First-principles data

Si(100)(2×1) with two H atoms per dimer (one on each Si), etch step (*Si)2(*SiH)Si• + NF3(g) → (*Si)2(*SiH)SiF + NF2(g) (the dangling bond taking F from NF3), 1.18 nm² cell by r2SCAN+rVV10 -> product Si-F bond length (new bond) 1.62 Å
(0001) surface of β-Si$_{3}$N$_{4}$ terminated by Cl (6.0 nm⁻²) and NH (6.0 nm⁻²), etch step (*N)2(*NH)SiCl + HF(g) + H2O(g) → (*N)(*NH)SiClF + *NH + H2O(g) (HF breaking the Si-N back bond (to *N), with H2O as the proton's relay), 1.50 nm² cell by r2SCAN+rVV10 -> product Si-F bond length (new bond) 1.60 Å, product N-H bond length (new bond) 1.02 Å